Computed values

Sc₃RuGa₂Al₃ (P6̄2m), (101̄0) surface plane, 5.7 Å film by GGA-PBEsol -> work function 3.50 eV
Ir₂Pt (I4/mmm), Pd_Pt, 1 in 9 by SevenNet-0 (machine-learned potential) -> ΔE_sub 0.08 eV
InRhF6 (C2/m) by LDA -> calculated widest band gap in the vicinity of the Fermi level 1.343 eV, calculated energy gap between occupied and unoccupied states 1.343 eV
SrPb₂Te₃ (Immm) by GGA-PBEsol -> directionally averaged hole effective mass (harmonic mean) 0.171 m_e, shear modulus (VRH average) 22.39 GPa, isotropic Young's modulus in the Voigt–Reuss–Hill (VRH) scheme 56.92 GPa, Voigt-Reuss-Hill Poisson ratio ν_VRH 0.271, longitudinal sound speed in the polycrystalline material 3.169 km s⁻¹, S-wave velocity of the polycrystalline material 1.776 km s⁻¹
Ca₅PdAg₄ (P4/mmm), (101) surface plane, 14.1 Å film by r²SCAN -> avg. NN distance r_NN 3.034 Å, vertical distance between the film's topmost and bottommost nuclei 13.30 Å, shortest interatomic distance 2.815 Å
W₂B (I4/mcm), Hf_W, 1 in 16 by LDA -> density of states within about 0.4 eV of the Fermi energy 0.521 states/eV per atom
SnGe₆ (R3̄m), neutral V_Ge (site 5 of 6), 42-atom cell by AM05 -> density of states within about 0.4 eV of the Fermi energy 0.185 states/eV per atom
SrCa₄Ag₂ (P2₁/m) by MS0 (remark: doubtful: it includes the strain energy of another functional's geometry) -> formation energy per atom -0.19 eV atom⁻¹
Al2In2PAsSb2 (Amm2) by r²SCAN -> average distance from In to its 4 nearest neighbors 2.704 Å
Sr4PbSe5 (I4/m), (100) surface, 4.9 Å film by BEEF-vdW -> electron affinity (EA) 3.49 eV
La₄Pt₂Pd₂As₃P (Imm2) by r²SCAN -> mixing enthalpy with respect to P6̄m2 La₂PtPdP₂ and P6̄m2 La₂PtPdAs₂ 5.152 meV atom⁻¹
Co₄Pt₃Pd (P4/mmm) by LDA -> density of states within about 0.4 eV of the Fermi energy 1.287 states/eV per atom, spin polarisation near the Fermi level -59.58 %, maximum spin magnetic moment on a single atom 1.826 μ_B
Ag₂SiTe₃ (Cm), Pb_Ag, 1 in 12 by WC (remark: doubtful: it includes the strain energy of another functional's geometry) -> ΔE_sub 0.15 eV
InGaAlAs3 (P3m1), (11-20) surface, 6.2 Å film by HSE -> avg. NN distance r_NN 2.472 Å, vertical distance between the film's topmost and bottommost nuclei 4.843 Å, shortest interatomic distance 2.424 Å
W3VS4Te4 (P3m1) by r2SCAN+D3(BJ) -> unit-cell parameter a 3.341 Å, c-axis lattice parameter 26.46 Å
Ca₂Pt₄ZnSn₃ (C222), In_Sn (4-fold site), 1 in 9 by GGA-PBEsol -> density of states within about 0.4 eV of the Fermi energy 0.493 states/eV per atom